Computed values

DFT-r2SCAN run on Fe1 P2 W1 in P2_1/m, spin-unpolarized finished: volume = 13 Å3/atom